DFT results

ordered Ba₀.₅Sr₀.₅ZrO₃ (space group P6̄m2); SevenNet-0 (machine-learned potential); formation energy per atom: -2.87 eV/atom
Co₇AuIn₄ (space group P2/m); r2SCAN+rVV10 (remark: doubtful: it includes the strain energy of another functional's geometry); formation energy per atom: 0.19 eV/atom
ordered Mg₂Ge₀.₅Si₀.₅O₄ (space group C2/m); MACE-MPA-0 (machine-learned potential); formation energy per atom: -2.63 eV/atom
Sc4Mn2Al2Sn3 (space group Ibam); DFT-PBE; formation energy per atom: -0.33 eV/atom
Ga₄C (space group Pm3̄m); MACE-MPA-0 (machine-learned potential); formation energy per atom: 0.58 eV/atom
Sn₄GeSi₇ (space group Cm); DFT-r2SCAN; formation energy per atom: 0.18 eV/atom
Pd3Nb2Se8 (space group Pbam); DFT-r2SCAN; formation energy per atom: -0.73 eV/atom
TaMoS2Te2 (space group P-6m2); r2SCAN+D3(BJ); formation energy per atom: -0.77 eV/atom
Sc₂GaN₃ (space group C2/m); PET-OMAD-S (machine-learned potential); formation energy per atom: -1.43 eV/atom
Ga2PAs (space group Pmn21); DFT-PBEsol; formation energy per atom: -0.36 eV/atom
Y₂PCl₃ (space group P4/mmm); DFT-PBEsol; formation energy per atom: -1.80 eV/atom
Pb₂TiSiO₆ (space group P4/mmm); DFT-PBEsol (remark: doubtful: it includes the strain energy of another functional's geometry); formation energy per atom: -2.20 eV/atom